Computed values

- Tl2PtCl6 (space group Fm-3m): r2SCAN+rVV10 density ρ 5.95 g cm⁻³, E_compound − E_competing phases -127 meV/atom, cohesive energy per atom 3.09 eV per atom [measured: density 5.76 g/cm³ (290 K)]
- Y5Hf3N8 (space group #166): DFT (r2SCAN) incompressibility 209 GPa
- aluminium monosulfide (AlS) (space group #160): TASK calculated Eg^dir − Eg (TASK) 1.09 eV
- ScGaO3 (space group #12): HSEsol volume 11.5 A^3/atom
- RuSb3O7 (space group #5): DFT (r2SCAN) calculated band gap 0.23 eV
- Al2SbAs (space group #115): HSEsol ΔHf -0.40 eV per atom
- NdCo2Ge2 (space group #139): r2SCAN+rVV10, for the best-conducting or the mean polarisation (remark: above a zero of ε1 at 1.64 eV that is too damped to count) lowest plasmon energy ħω_p (highest-conductivity or averaged polarization) 16.29 eV
- LiNb2B6 (space group #191), (11-21) facet: r2SCAN+rVV10 work function 4.57 eV